- Ba5GeN2 (Pm): DFT-r2SCAN crystal density 4.56 g/cm³, decomposition energy ΔEd (compound minus competing phases) 71 meV/atom, atomization energy per atom 3.52 eV per atom, density of states at the Fermi level 0.43 per eV per atom
- CaCO3 (C222_1): DD-r2SCANH computed bandgap 9.71 eV
- VNb2S4 (Pnnm): DFT-r2SCAN bulk modulus B 102 GPa
- RuRhInSb4 (P4mm): r2SCAN+rVV10 formation energy per atom -0.12 eV per atom
- NiMg4Ca2Se7 (R-3m): DFT-r2SCAN formation energy per atom -1.49 eV per atom
- Th11Os14Ta4B2O20 (P4/mmm): DFT-r2SCAN shear modulus of elasticity 110 GPa, Young's modulus of elasticity 286 GPa
- Bi2CrMoO6 (R3): DFT-r2SCAN formation energy per atom -1.64 eV per atom
- Fe2Ta3Si (P2/m): DFT-r2SCAN crystal density 13.06 g/cm³, decomposition energy ΔEd (compound minus competing phases) 28 meV/atom, atomization energy per atom 6.65 eV per atom, density of states at the Fermi level 0.54 per eV per atom
- γ-CuI, (2 1 1) facet: DFT-r2SCAN surface energy per unit area 0.17 J m-2
- AlCu5La12Si3Te3S25 (P1): rev-vdW-DF2 formation energy per atom -1.62 eV per atom
- CuMoCa2 (Pmma): DFT-r2SCAN crystal density 3.61 g/cm³, atomization energy per atom 3.41 eV per atom
- YCu5S4 (Cc): r2SCAN+rVV10 computed bandgap 1.28 eV